Crystal & System & Functional & E$_{vac}$ − E$_{VBM}$ [eV] & expt. \\
\hline
alpha-cristobalite SiO$_{2}$(001) & 15.5 Å thick layer & LDA & 8.2 & SiO2 (amorphous): ionisation energy = 9.4 eV \\